Simulation summary

| compound | space group | theory | remark | longitudinal wave velocity of the polycrystalline aggregate [km/s] | S-wave velocity of the polycrystalline material [km/s] | θ_D from the mean sound velocity [K] | measured |
|---|---|---|---|---|---|---|---|
| ordered In0.625Al0.25Ga0.125P0.375Sb0.625 | Pm | SevenNet-l3i5 (machine-learned potential) | - | 3.879 | 2.030 | 217.3 | - |
| Ge | - | r2SCAN | - | 5.238 | 3.223 | 372.7 | longitudinal speed of sound 5.5 km/s (single crystal), transverse speed of sound 3.1 km/s (293 K), Debye temperature 360 K (approximate value) |
| cubic antiperovskite Ca3NBi | - | MACE-MPA-0 (machine-learned potential) | - | 4.664 | 2.870 | 327.7 | - |
| Ti2CrN3 | Immm | PBEsol | - | 9.528 | 5.540 | 879.9 | - |
| K4AgAuSb2 | C2/m | PBE | - | 2.615 | 1.426 | 144.7 | - |
| ordered KBr0.75Cl0.25 | Im-3m | PBE | - | 3.154 | 1.706 | 178.7 | - |
| tiemannite (HgSe) | - | LDA | doubtful | 2.994 | 1.215 | 134.6 | Debye temperature 151 K |
| cubic antiperovskite Sr3PbO | - | PBE | doubtful | 3.870 | 2.404 | 258.9 | - |
| Mn | Fm-3m | PET-OMat-S (machine-learned potential) | - | 4.367 | 2.720 | 399.1 | Mn (A12, I-43m): transverse speed of sound 3280 m/s; Mn (I-43m): Debye temperature 410 K (low-temperature value); Mn (α, I-43m): longitudinal speed of sound 5560 m/s, or 5.56 km/s (293 K) |
| PbSbAsO6 | P312 | PBE | - | 5.066 | 2.708 | 371.5 | - |
| In2Al5AsSb3P3 | Cm | PET-MAD-S 1.6 (machine-learned potential) | - | 5.006 | 2.808 | 315.2 | - |
| ordered Ge0.5Sn1.5SiN4 | Pm | PET-OMAD-S (machine-learned potential) | - | 5.968 | 2.378 | 335.3 | - |
| ordered SiSe0.5S1.5 | C2 | PBE | - | 4.204 | 2.582 | 293.2 | - |
| Y2ZnSe4 | Fd-3m | PET-OMAD-S (machine-learned potential) | - | 4.118 | 2.082 | 234.3 | - |
| InN | F-43m | PBE | doubtful | 5.263 | 2.660 | 351.6 | InN (P63mc): Debye temperature 660 K (calorimetric, fit over narrow temperature range, heat capacity Debye fit) |
| Si | - | r2SCAN | - | 9.053 | 5.471 | 662.0 | longitudinal speed of sound 8.929 km/s (298 K, quasi-isotropic), transverse speed of sound 5.34 km/s, Debye temperature 625 K (approximate value) |